a-InGaZnO4 (cooling rate 3 K/ps), O atom (of a hydroxyl; neighbours Ga at 2.04 Å (which has 5 O), Zn at 2.16 Å (5 O), In at 2.18 Å (6 O); H at 1.001 Å; 1.0 Å from the defect) at interstitial H (charge +1; as a hydroxyl; nearest metals Zn at 2.3 Å, Ga at 2.4 Å, Zn at 2.4 Å, In at 2.6 Å and Zn at 2.7 Å), 1 eV broadening, energies calibrated against the measured ZnO peak by r2SCAN with half a core hole (remark: not checked against measurements; a learned potential made the glass) → peak cross-section of the O K-edge absorption (1st of 3 peaks) 0.85 Mb, peak cross-section of the O K-edge absorption (2nd of 3 peaks) 1.36 Mb, peak cross-section of the O K-edge absorption (3rd of 3 peaks) 1.29 Mb